{"formula": "RbHS", "sg": "P2_1/m", "case": "(010) facet, 20.2 Å slab", "xc": "HSE12s", "calculated band gap [eV]": 3.96}
{"formula": "PoSbBr", "sg": "P3m1", "xc": "HISS+SOC", "calculated band gap [eV]": 0.24}
{"formula": "NiAgAl3", "sg": "R3m", "case": "(11-20) facet, 5.7 Å slab", "xc": "HSE12s", "calculated band gap [eV]": 0.00}
{"formula": "Ca5PdAg4", "sg": "P4/mmm", "case": "(101) facet, 14.1 Å slab", "xc": "HISS", "calculated band gap [eV]": 0.00}
{"formula": "In2Te3", "sg": "R-3c", "case": "(0001) facet, 13.3 Å slab", "xc": "HSE06", "calculated band gap [eV]": 0.00, "experiment": "bulk In2Te3 (F-43m): band gap 1.2 eV"}
{"formula": "Sc2Rh4Zn2B", "sg": "I4/mmm", "xc": "HSE06", "calculated band gap [eV]": 0.00}
{"formula": "SnGe3S2Te2", "sg": "Cm", "xc": "HSE06", "calculated band gap [eV]": 0.41}
{"formula": "ZrNiSi", "sg": "P6_3mc", "case": "(11-20) facet, 6.0 Å slab", "xc": "HSE12s", "calculated band gap [eV]": 0.00}
{"formula": "FeSO4", "sg": "Pmn2_1", "case": "(100) facet, 11.9 Å slab", "xc": "HISS", "remark": "not the ground state", "calculated band gap [eV]": 5.74}
{"formula": "Au3Sn2Bi2", "sg": "C2/m", "case": "(110) facet, 12.1 Å slab", "xc": "HSE06", "calculated band gap [eV]": 0.00}
{"formula": "BaCdAsF", "sg": "P4/nmm", "case": "(100) surface, 10.9 Å film", "xc": "HSE06", "calculated band gap [eV]": 1.49}
{"formula": "CoAsS", "sg": "Pca2_1", "case": "(010) facet, 16.5 Å slab", "xc": "r2SCAN", "calculated band gap [eV]": 0.33, "experiment": "bulk CoAsS (cobaltite, Pca21): band gap 0.6 eV (298 K)"}
{"formula": "BaAuIn2Ge", "sg": "I4mm", "case": "(100) facet, 4.7 Å slab", "xc": "PBEsol", "calculated band gap [eV]": 0.00}
{"formula": "MgNi2In", "case": "slab model of the (10-10) surface, about 11 Å thick, orientation given in the ordered crystal's axes, with gallium in place of the outermost indium", "xc": "HSE06", "calculated band gap [eV]": 0.00}
{"formula": "TiVInC", "sg": "P63mc", "case": "(11-20) surface, 6.1 Å film", "xc": "r²SCAN+rVV10", "calculated band gap [eV]": 0.00}
{"formula": "Sn4SbAs3S2Te8", "sg": "Cm", "xc": "evGW@r²SCAN", "calculated band gap [eV]": 0.26}
{"formula": "Cu2Au7", "sg": "P-31m", "xc": "HSE06", "calculated band gap [eV]": 0.00}
{"formula": "MoN2", "sg": "P-6m2", "case": "(11-20) facet, 14.4 Å slab", "xc": "r2SCAN", "calculated band gap [eV]": 0.00}
{"formula": "In2AlGa3Te5Se", "sg": "Cm", "xc": "MS-B86bl", "calculated band gap [eV]": 1.28}
{"formula": "Zr4Ag", "sg": "I4/m", "case": "(110) facet, 5.0 Å slab", "xc": "LDA", "calculated band gap [eV]": 0.00}
{"formula": "Rh3Al4", "sg": "R-3m", "xc": "PBEsol", "calculated band gap [eV]": 0.00}
{"formula": "Ta5Cu", "sg": "C2/m", "case": "(110) facet, 6.4 Å slab", "xc": "PBEsol", "calculated band gap [eV]": 0.00}
{"formula": "La2Lu2Te2SeS", "sg": "P2/m", "xc": "HSE06", "calculated band gap [eV]": 0.00}
{"formula": "BaAs3", "sg": "P2_1/c", "case": "(010) facet, 7.8 Å slab", "xc": "HSEsol", "remark": "doubtful: the gap is so narrow that the bands may be crossed or inverted", "calculated band gap [eV]": 0.12}
{"formula": "La4In3GaO12", "sg": "P-1", "xc": "r2SCAN", "calculated band gap [eV]": 3.60}
{"formula": "Ca4Pd3Zn", "sg": "Pmm2", "xc": "HSE06", "calculated band gap [eV]": 0.00}
{"formula": "Rb2TeCl2Br4", "sg": "I4/m", "case": "(101) facet, 6.1 Å slab", "xc": "HSE06", "calculated band gap [eV]": 3.25}
{"formula": "MgCuS2", "sg": "P3m1", "case": "(11-20) facet, 5.7 Å slab", "xc": "PBEsol+DMFT", "calculated band gap [eV]": 0.00}
{"formula": "Nb2WMo6", "sg": "C2/m", "case": "(110) facet, 8.4 Å slab", "xc": "PBEsol", "calculated band gap [eV]": 0.00}
{"formula": "LaRuNAs", "sg": "P4/nmm", "xc": "r²SCAN+SOC", "calculated band gap [eV]": 0.00}
{"formula": "Ag", "case": "(311) film, about 10 Å thick, with Al for the outermost Ag", "xc": "r2SCAN", "calculated band gap [eV]": 0.00}
{"formula": "Mg4Se3O", "sg": "Pm-3m", "xc": "PBEsol", "calculated band gap [eV]": 1.46}